Calculated properties

Si2GeN4 [P21/m], (010) surface, 7.4 Å film by rSCAN => ionisation energy 6.08 eV
Lu2TlF7(1 0 0) surface [Cmmm], 13.7 Å film by r2SCAN meta-GGA => ionisation energy 8.10 eV
BaMnAs2O8 [C2/m], (100) surface, 4.0 Å film by GGA-PBEsol (remark: not the ground state) => ionisation energy 6.49 eV
KNa2Sb, (110) film, about 8 Å thick by HSE06 hybrid DFT => ionisation energy 3.52 eV
Ga6P5As(10-10) surface [P31m], 5.8 Å film by HISS => ionisation energy 6.30 eV
SrAg2Te2(0 0 1) surface [C2/c], 10.1 Å film by r2SCAN meta-GGA => ionisation energy 4.95 eV
MgTeMoO6 [P21212], sheet, 1 layer by r2SCAN meta-GGA => ionisation energy 8.20 eV
AgOF [C2/m], (010) surface, 9.6 Å film by r2SCAN+D3(BJ) => ionisation energy 5.65 eV
W2MoS4Te2, two-dimensional crystal by HSE06 hybrid DFT (remark: doubtful) => ionisation energy 5.05 eV
CdZn2S2Se(11-20) surface [R3m], 9.8 Å film by MVS => ionisation energy 6.26 eV
CuGeO3(0 1 0) surface [P2_1/c], 6.8 Å film by HSE06 hybrid DFT => ionisation energy 8.10 eV
Ag2CuSnSe4(1 0 0) surface [I-4], 11.7 Å film by HSEsol => ionisation energy 5.52 eV
La2I5(1 1 0) surface [P2_1/m], 7.7 Å film by r2SCAN meta-GGA => ionisation energy 4.47 eV
Ga6Se5S, Te(Se) (site 4 of 5) in a sheet, 1 in 15 by PBEsol+D3(BJ) (remark: doubtful) => ionisation energy 5.72 eV
B5As3Sb2 [C2], (100) surface, 7.8 Å film by DFT-LDA => ionisation energy 5.28 eV
KN3(11-20) surface [R-3m], 6.2 Å film by GGA-PBEsol => ionisation energy 4.70 eV